First-principles data

tetragonal LaPt3B (space group P4mm) by r²SCAN → La 5d orbital occupancy per atom 2.0, DOS-weighted average of E − EF over occupied La 5d states -3.95 eV, La 4f orbital occupancy per atom 0.3, DOS-weighted average of E − EF over occupied La 4f states -2.88 eV, Pt 5d orbital occupancy per atom 8.9, DOS-weighted average of E − EF over occupied Pt 5d states -3.85 eV
CsBePO4 (space group Pnma) by r²SCAN → K/G 1.65, longitudinal acoustic velocity 5.82 km s⁻¹, shear sound velocity 3.37 km s⁻¹, mean sound velocity vm 3.74 km s⁻¹, Debye temp. 460 K, κL,min 1.2 W/(m K)
tetragonal MgCoRuP2 (space group I-4m2) by r²SCAN → EFG Vzz (Mg) -0.62 ×10²¹ V/m², quadrupole asymmetry parameter for magnesium 0.00, unsigned quadrupole coupling constant (QCC) of Mg 3.01 MHz, highest Mg NQR frequency 0.902 MHz, EFG Vzz (Co) -5.46 ×10²¹ V/m², quadrupole asymmetry parameter for cobalt 0.00
tetragonal Nb3Si (space group I-4) by r²SCAN → Drude plasma energy ħΩ_p 1.56 eV, rms Fermi velocity ⟨v_F²⟩^(1/2) 1.58 ×10⁵ m/s, resistivity–mean free path product (ρλ) 35.1 ×10⁻¹⁶ Ω m², minimum plasma frequency 1.32 eV, highest plasma frequency ωp in any direction 1.66 eV, ρλ product along the best axis 31.2 ×10⁻¹⁶ Ω m²